Simulation summary

Compound	Functional	E − E_start [eV]
silicon (001) surface after addition of 1 B, 1 Cl and 3 H and removal of 1 Si (geometry 991321)	PBEsol	-3.40
In2O3: In2O3 with 3 O removed, in charge state +2, structure 07cae1	PBEsol	-0.07
HfO2: monoclinic HfO2 with 1 F, 1 La and 1 O added, and 1 Hf removed, in charge state −2, structure 161a0e	PBEsol	0.00
GaN: the GaN(10−10) surface with 2 Cl and 1 H added, structure 1e4ebe	PBEsol	0.00
Al2O3: α-Al2O3 with 1 C, 1 Mg and 2 H added, and 2 Al removed, in charge state +2, structure 231de5	PBEsol	0.02
TiN: the TiN(001) surface with 1 O, 1 Si, 2 Ti and 2 H added, and 1 N removed, structure 3c1cf8	r²SCAN	-3.05
SiO2: α-quartz with 2 O removed, structure 0e43fa	PBEsol	-0.02
AlN: AlN with 1 C, 2 Sc and 1 H added, and 2 Al and 1 N removed, in charge state +1, structure 21eed2	PBEsol	-0.10
SiC: 4H-SiC with 1 B and 1 N added, and 1 C removed, structure 15399e	PBEsol	-2.45
MoS2: monolayer MoS2 with 2 O and 1 H added, and 1 Mo removed, structure 8022d4	r²SCAN	0.09
Cu: the Cu(111) surface with 1 Cu, 2 O and 1 S added, structure d2eada	PBEsol	-0.48
MoTe2: monolayer MoTe2 with 3 Mo added, structure fd44fc	PBEsol	0.83
BN: monolayer hexagonal BN with 2 B and 2 O added, and 1 N removed, structure 5ade3f	r²SCAN	-0.33
WSe2: monolayer WSe2 with 2 Nb added, and 1 Se and 2 W removed, structure 0049d6	PBEsol	-0.18
Ru: the Ru(0001) surface with 4 N added, structure 0a7d54	PBEsol	-0.76